A Ga atom (bonded to 4 O; 3.61 Å from the defect) at interstitial H (charge -1; as H on metal; nearest metals Zn at 1.6 Å, Zn at 1.7 Å, Zn at 2.7 Å, Zn at 3.0 Å and Zn at 3.0 Å) in amorphous In-Ga-Zn oxide (In:Ga:Zn = 1:3:6) was studied in r²SCAN (remark: not checked against measurements; a learned potential made the glass; usually not the lowest form at this charge; without the cell's charged background, about 0.2 eV higher per unit of positive charge; with the core hole its sign may differ), where its initial-state Ga 1s binding-energy shift (relative to its element's mean in the defect-free film) equals -0.16 eV and its initial-state Ga 1s binding-energy shift (relative to the same atom without the defect) equals 0.00 eV.